subsurface interstitial B under the Co/Si-terminated CoSi(100) surface, 1.3 B atoms/nm², most stable site 2.15 to 4.3 Å deep
functional: rev-vdW-DF2
remark: this method missed its lab check on pure metals; the clean slab may be magnetic; metastable, as a structure with a displaced host atom lies lower
absorption energy (B taken from gaseous BH3 minus 3/2 H2, negative if exothermic): 1.14 eV

interstitial C in the subsurface of Si-terminated PtSi(011), axes b < a < c, 1.3 C atoms/nm², most stable site 2.37 to 4.73 Å deep
functional: RPBE on rescaled rev-vdW-DF2 geometries
remark: the same calculation in rev-vdW-DF2 missed its lab check on pure metals
absorption energy (C taken from gaseous CH4 minus 2 H2, negative if exothermic): 4.56 eV
energy relative to C on the surface: 0.99 eV

subsurface interstitial B under the Al/Ni-terminated NiAl(110) surface, 1.4 B atoms/nm², most stable site up to 2.15 Å deep
functional: RPBE on rescaled rev-vdW-DF2 geometries
remark: the same calculation in rev-vdW-DF2 missed its lab check on pure metals
absorption energy (B taken from gaseous BH3 minus 3/2 H2, negative if exothermic): 0.61 eV
energy relative to B on the surface: 0.73 eV

interstitial B in the subsurface of Si-terminated CoSi2(111), 2.0 B/nm², most stable site at depth ≤ 2.58 Å
functional: RPBE on rescaled rev-vdW-DF2 geometries
remark: the same calculation in rev-vdW-DF2 missed its lab check on pure metals; the thin clean slab is slightly more stable with its upper planes slid; metastable, as a structure with a displaced host atom lies over 1 eV lower
absorption energy (B taken from gaseous BH3 minus 3/2 H2, negative if exothermic): 1.12 eV
energy relative to B on the surface: 1.01 eV

interstitial N in the subsurface of Si-terminated IrSi(011), axes b < a < c, 1.3 N atoms/nm², most stable site 2.15 to 4.3 Å deep
functional: BEEF-vdW on rescaled rev-vdW-DF2 geometries
remark: the same calculation in rev-vdW-DF2 missed its lab check on pure metals; a whole plane shifted sideways, so it may depend on the slab's size
absorption energy (N taken from gaseous NH3 minus 3/2 H2, negative if exothermic): 2.76 eV
energy relative to N on the surface: 1.12 eV

atomic sulfur incorporated interstitially just below the (111)-oriented Ir surface, 1.7 S nm⁻², minimum-energy site for 2.15 Å ≤ depth ≤ 4.3 Å
functional: r2SCAN+rVV10 on rescaled rev-vdW-DF2 geometries
remark: the same calculation in rev-vdW-DF2 missed its lab check on pure metals; a host atom moved far off its site
absorption energy (S taken from gaseous H2S minus H2, negative if exothermic): 4.53 eV
energy relative to S on the surface: 6.96 eV

subsurface interstitial B under the Al/Sc-terminated Al3Sc(111) surface, 1.1 B atoms/nm², most stable site up to 2.15 Å deep
functional: RPBE on rescaled rev-vdW-DF2 geometries
remark: the same calculation in rev-vdW-DF2 missed its lab check on pure metals; a host atom moved far off its site
absorption energy (B taken from gaseous BH3 minus 3/2 H2, negative if exothermic): -0.14 eV
energy relative to B on the surface: 0.02 eV

subsurface interstitial O under the ferromagnetic Co(0001) surface, 2.1 O nm⁻², minimum-energy site for 2.15 Å ≤ depth ≤ 4.3 Å
functional: rev-vdW-DF2
remark: this method missed its lab check on pure metals
absorption energy (O taken from gaseous H2O minus H2, negative if exothermic): 2.21 eV
energy relative to O on the surface: 2.59 eV

atomic hydrogen incorporated interstitially just below the (111)-oriented Cu surface, 2.0 H nm⁻², minimum-energy site for 2.15 Å ≤ depth ≤ 4.3 Å
functional: r2SCAN+rVV10 on rescaled rev-vdW-DF2 geometries
remark: the same calculation in rev-vdW-DF2 missed its lab check on pure metals
absorption energy (H taken from gaseous ½ H2, negative if exothermic): 0.45 eV
energy relative to H on the surface: 0.80 eV

subsurface interstitial F under the Ni/Si-terminated NiSi(111) surface, axes b < a < c, 1.3 F atoms/nm², most stable site 2.15 to 4.3 Å deep
functional: r2SCAN+rVV10 on rescaled rev-vdW-DF2 geometries
remark: the same calculation in rev-vdW-DF2 missed its lab check on pure metals; a host atom moved far off its site
absorption energy (F taken from gaseous HF minus ½ H2, negative if exothermic): 2.47 eV
energy relative to F on the surface: 4.49 eV

subsurface interstitial O under the ferromagnetic Ni(111) surface, 2.1 O atoms/nm², most stable site up to 2.15 Å deep
functional: BEEF-vdW on rescaled rev-vdW-DF2 geometries
remark: the same calculation in rev-vdW-DF2 missed its lab check on pure metals
absorption energy (O taken from gaseous H2O minus H2, negative if exothermic): 2.45 eV
energy relative to O on the surface: 2.34 eV

interstitial N in the subsurface of Si-terminated TaSi2(10-12), 1.0 N nm⁻², minimum-energy site for 2.15 Å ≤ depth ≤ 4.3 Å
functional: rev-vdW-DF2
remark: this method missed its lab check on pure metals
absorption energy (N taken from gaseous NH3 minus 3/2 H2, negative if exothermic): 2.04 eV
energy relative to N on the surface: 2.61 eV